DFT results

* am-Al₂O₃ with 7.2 F per nm² of surface, reaction Al* + 3 F* + 2 NH3(g) → Al vacancy + AlF3(NH3)2(g) at a top Al atom (originally bonded to 2 O and 2 F), A = 1.11 nm² per surface cell: RPBE//r²SCAN+rVV10 (remark: not checked against measurements; one patch of a glass that a learned potential made; the surface is metastable, as it has a lower form) ΔE_overall per atom removed -0.36 eV
* 5-coordinated surface site of GaF₃ (011̄2), reaction Ga* + 3 F* + Sn(acac)2(g) → Ga vacancy + GaF2(acac)(g) + SnF(acac)(g) at a top Ga atom (originally bonded to 5 F), A = 2.01 nm² per surface cell: ωB97M-V//r²SCAN+rVV10 (remark: r2SCAN+rVV10 missed its lab check on which materials etch) ΔE_overall per atom removed 3.29 eV